Calculated properties

When a shorted BaTiO3-based FeCAP (P4mm phase, (001) orientation) with Al(001) electrodes (16 cation planes thick, ending in TiO2 below and BaO above, fcc Al strained to fit the film, started as one domain, polarized away from the top interface) is calculated with r2SCAN+rVV10 (remark: not checked against measurements; an electrode reconstructed; carriers spilled into the film in r2SCAN+rVV10, so barriers and fields reflect a pinned band edge, not the interface), the out-of-plane polarization in the film's middle as a share of the bulk's is 83 %.
We ran r2SCAN+rVV10 on a (001)-oriented ferroelectric PbZr0.5Ti0.5O3 film (P4mm) sandwiched between short-circuited cobalt-terminated CoAl(001) electrodes (17 cation planes thick, ending in PbO, ordered alloy, CsCl-type CoAl strained to fit the film, abrupt single-domain model) (remark: not checked against measurements) and found that its out-of-plane polarization in the film's middle as a share of the bulk's is 95 %.
We ran r2SCAN+rVV10 on a shorted metal-ferroelectric-metal structure of Pca2_1 Hf0.5Zr0.5O2(001) with Ta-terminated TaN(111) as top and bottom electrodes (8 cation planes thick, ordered alloy, rock-salt TaN strained to fit the film, abrupt single-domain model, polarization counted from cubic fluorite, with 1 O removed for each outermost cation at its top interface, polarized away from the top interface) (remark: not checked against measurements) and found that its out-of-plane polarization in the film's middle as a share of the bulk's is 105 %.
When a shorted capacitor of wurtzite Al0.67Sc0.33N (0001) on Mo(110) and under W(110) (8 cation planes thick, ordered alloy with zigzag chains of the rarer cation, bcc Mo and bcc W strained to fit the film, abrupt single-domain model, polarized away from the top interface) is calculated with r2SCAN+rVV10 (remark: not checked against measurements), the out-of-plane polarization in the film's middle as a share of the bulk's is 103 %.
When an orthorhombic (Pca2_1) ZrO2(001) ferroelectric capacitor with Mo(110) electrodes at zero bias (8 cation planes thick, bcc Mo strained to fit the film, abrupt single-domain model, polarization counted from cubic fluorite, with 1/2 H added for each outermost cation at its top interface, polarized away from the top interface) is calculated with r2SCAN+rVV10 (remark: not checked against measurements), the out-of-plane polarization in the film's middle as a share of the bulk's is 96 %.
We ran r2SCAN+rVV10 on a shorted capacitor of wurtzite Ga0.67Sc0.33N (0001) between Ta(110) electrodes (8 cation planes thick, ordered alloy with zigzag chains of the rarer cation, bcc Ta strained to fit the film, single domain) (remark: not checked against measurements; the electrode is strained by up to 6.4%; an interface reacted) and found that its out-of-plane polarization in the film's middle as a share of the bulk's is 101 %.